Calculated properties

| crystal | system | functional | remark | result |
|---|---|---|---|---|
| Al on Si's site near the interface of SiO2 on the polar faces of Al0.25Ga0.75N | 5.7 Å into the amorphous SiO2 from interface 2, the N face, (000-1), of Al0.25Ga0.75N against SiO2, at a site bonded to 4 O | HSE | one site in one model; this method missed its lab check | isotropic O-17 hyperfine coupling of the atom with the most spin (charge state 0) -44.9 MHz |
| interstitial oxygen close to the interface of o-Hf$_{0.5}$Zr$_{0.5}$O$_{2}$(100) with amorphous SiO$_{2}$ | 0.8 Å into the amorphous SiO2 from interface 2, bonded to 1 O + 1 Si at charge +2, bonded to 1 Hf + 2 Si at charge -2 | HSE | one site in one model; this method missed its lab check | isotropic O-17 hyperfine coupling of the atom with the most spin (charge state +1) -54.7 MHz |
| O vacancy with Mg in place of Hf beside it near the interface of amorphous HfO2 on amorphous In2O3 | 0.6 Å into the amorphous In2O3 from interface 1 | HSE | one site in one model; this method missed its lab check | isotropic O-17 hyperfine coupling of the atom with the most spin (charge state +1) -50.7 MHz |
| O interstitial near the amorphous Al$_{2}$O$_{3}$/amorphous InGaZnO$_{4}$ interface | 1.5 Å into the amorphous InGaZnO4 from interface 2, bonded to 1 In + 2 O at charge +2, bonded to 1 Al + 1 Ga + 1 In + 1 Zn at charge -2 | HSE | one site in one model; this method missed its lab check | isotropic O-17 hyperfine coupling of the atom with the most spin (charge state +1) -51.5 MHz |
| O interstitial near the amorphous Al$_{2}$O$_{3}$/amorphous SiO$_{2}$ interface | 3.4 Å into the amorphous Al2O3 from interface 1, bonded to 1 O + 1 Si at charge +1, bonded to 2 Si at charge -2 | HSE | one site in one model; its depth differs with its charge; this method missed its lab check | isotropic O-17 hyperfine coupling of the atom with the most spin (charge state +1) -54.0 MHz |
| interstitial oxygen close to the interface of o-Hf$_{0.5}$Zr$_{0.5}$O$_{2}$(100) with amorphous Al$_{2}$O$_{3}$ | 4.7 Å into the orthorhombic Hf0.5Zr0.5O2 from interface 2, bonded to 1 Hf + 2 Zr at charge 0, bonded to 2 Hf + 2 Zr at charge -2 | HSE | one site in one model; the defect moves or rebonds away from this site; its depth differs with its charge; this method missed its lab check | isotropic O-17 hyperfine coupling of the atom with the most spin (charge state -1) -66.7 MHz |
| Ga on Si's site near the interface of amorphous SiO2 on amorphous InGaZnO4 | 1.8 Å into the amorphous SiO2 from interface 2, at a site bonded to 4 O | HSE | one site in one model; this method missed its lab check | isotropic O-17 hyperfine coupling of the atom with the most spin (charge state 0) -61.5 MHz |
| Ga_Hf near the a-HfO$_{2}$/a-In$_{3}$GaZn$_{2}$O$_{8}$ interface | 1.2 Å into the amorphous HfO2 from interface 2, at a site bonded to 6 O | HSE | one site in one model; this method missed its lab check | isotropic O-17 hyperfine coupling of the atom with the most spin (charge state 0) -57.5 MHz |
| interstitial O near the interface of amorphous Al2O3 on monolayer MoS2 | 2.1 Å into the amorphous Al2O3 from interface 1, bonded to 1 Al + 1 O at charge +2, bonded to 2 Al + 1 H at charge -2 | HSE06+D3(BJ) | one site in one model; its depth differs with its charge; this method missed its lab check | isotropic O-17 hyperfine coupling of the atom with the most spin (charge state +1) -51.7 MHz |
| interstitial O near the interface of amorphous HfO2 on amorphous InGa3Zn2O8 | 1.0 Å into the amorphous InGa3Zn2O8 from interface 2, bonded to 1 Hf + 1 In + 2 O at charge +2, bonded to 2 Hf + 1 In at charge -2 | HSE | one site in one model; the defect moves or rebonds away from this site; this method missed its lab check | isotropic O-17 hyperfine coupling of the atom with the most spin (charge state -1) -62.7 MHz |
| near-interface oxygen interstitial in a-Al$_{2}$O$_{3}$/bixbyite-In$_{2}$O$_{3}$(001) | 2.7 Å into the amorphous Al2O3 from interface 2, bonded to 1 Al + 1 In + 1 O at charge +2, bonded to 2 Al + 2 In at charge -2 | HSE | one site in one model; its depth differs with its charge; this method missed its lab check | isotropic O-17 hyperfine coupling of the atom with the most spin (charge state +1) -53.2 MHz |